| Crystal | Symmetry | System | Functional | Calculated lowest direct band-gap energy E_dir [eV] |
|---|---|---|---|---|
| Ge₄Sb₂S₇ | R3̄m, No. 166 | uniaxial strain ε = -2% along [11̄00] | DFT-HSE06 | 0.524 |
| TiSi₂C₃ | Cmc2₁, No. 36 | - | DFT-HSE06 | 2.341 |